First-principles data

Within HSE06, fluorite-type PtSn2 ([110], [001] shear strain component = +2.25%) is found to have a calculated E_gap of 0.00 eV.
Hg5S2SeTe2 in C2/m was studied in r²SCAN, where its calculated E_gap equals 0.00 eV.
Within LAK, C13H11Br2N2Sb in Cm is found to have a calculated E_gap of 2.24 eV.
Within PBEsol, Co1 Ni8 Pt4 in C2/m is found to have a calculated E_gap of 0.00 eV.
Re2 S5 Te3 W2 in P3m1 was studied in OFR2, where its calculated E_gap equals 0.00 eV.
Within rev-vdW-DF2, Ca1 Sb1 Te3 in R-3 is found to have a calculated E_gap of 0.68 eV.
Ge5Si10C in P3m1 was studied in HSE06, where its calculated E_gap equals 0.00 eV.
Within HSE06, Al3 Np1 in Pm-3m is found to have a calculated E_gap of 0.00 eV.